Formula & Space group & Case & Functional & Remark & Result \\
\hline
SnCN$_2$ & #166 & - & optB88-vdW & - & volume 16.8 Å³/atom \\
mu-Co$_6$Nb$_7$ & - & -0.75% biaxial strain parallel to (0001) & PBE & - & mean density of states in a window of roughly ±0.4 eV centred on E$_F$ 1.113 states/eV per atom; elastic strain energy 2.136 meV atom⁻¹; average in-plane normal stress (+ tensile, − compressive) -2.945 GPa \\
Zr$_2$LaKO$_6$ & #25 & - & PBE & - & calculated energy band gap 3.29 eV \\
dialuminum trisulfide & #167 & +1% biaxial strain parallel to (0001) & SevenNet-l3i5 (machine-learned potential) & - & elastic strain energy 2.158 meV atom⁻¹; average in-plane normal stress (+ tensile, − compressive) 1.943 GPa \\
Ga$_2$NP & #160 & - & PBE & - & volume 16.4 Å³/atom \\
L12 Cu$_3$Pd & - & input structure: variant 2 in space group P4/mmm & LDA & doubtful: it includes the strain energy of another functional's geometry & energy per atom referenced to form 1 in space group P4/mmm 4.82 meV atom⁻¹ \\
MoZrSe4 & - & sheet, on the lattice of MoReSe4 & PBE & - & workfunction 5.35 eV \\
GaNi$_2$Lu$_6$ & #71 & - & PBE & - & largest local spin magnetic moment μ$_{spin}$ 0.000 Bohr magnetons \\
Ga$_2$Ag$_2$Se$_3$Te & #156 & - & LDA & - & heat of formation 0.00 eV atom⁻¹ \\
PbGe4Si7 & Cm & - & PBEsol & - & Voigt–Reuss–Hill shear modulus 46.26 GPa; Young's modulus (Voigt–Reuss–Hill average) 115.3 GPa; ν$_{VRH}$ 0.246; polycrystalline P-wave velocity 5.629 km s⁻¹; v$_t$ (polycrystal) 3.268 km s⁻¹; Θ$_D$ (elastic) 384.2 K \\
ZnHgSSe & #160 & P = 2 GPa & PBE & - & lowest optical phonon frequency at Γ (imaginary shown as negative) 29.08 cm^-1 \\
Ti$_2$CSn MAX phase & #194 & shear strain of +4.5% between the [0001] and [1-100] directions & r2SCAN & - & mean distance to the closest neighbouring atom 2.316 Å; distance from tin to the closest atom in its first coordination shell 2.879 Å; maximum distance from Sn to its first-shell neighbors 3.170 Å \\
MnSe2O6 & P21/c & +3% uniaxial strain along [001], other dimensions held & PBEsol & - & orientationally averaged effective hole mass (harmonic average) 3.184 m₀; largest local spin magnetic moment μ$_{spin}$ 2.679 Bohr magnetons; elastic strain energy 2.162 meV atom⁻¹; axial stress under uniaxial loading (tensile positive) 2.106 GPa \\
ordered GaP$_{0.5}$As$_{0.5}$ & #156 & - & PET-OMAD-S+D3(BJ) (machine-learned potential) & without LO-TO splitting & ω$_{max}$(Γ) 353 cm^-1 \\
K6ZnSe4 & P63mc, no. 186 & at 1.5 GPa & PBE & - & calculated energy band gap 1.77 eV \\
Al$_4$NP$_3$ & #160 & - & HSE03 & - & calculated minimum direct energy gap 0.982 eV \\